Calculated properties

wurtzite GaN [P63mc], Si on Ga's site, charge +1, no free-carrier scattering, 1e20 defects/cm³, averaged over directions | r2SCAN + T-matrix and Boltzmann transport (remark: this method missed its lab check on dopants that give free carriers; the defect's scattering is probably a little low) | lattice thermal conductivity reduction at 300 K 33 % | increase in inverse thermal conductivity at 300 K 2.0 m K/kW